cubic KFe2S6 (Fd-3m, cubic), at 8 GPa by RPBE (remark: not the ground state) → magnetic moment 0.30 μB per atom
rhombohedral TaVMoC2 (R3m, rhombohedral) by PET-OMAD-S (machine-learned potential) → lowest zone-center optical phonon frequency (negative if imaginary) 89.26 1/cm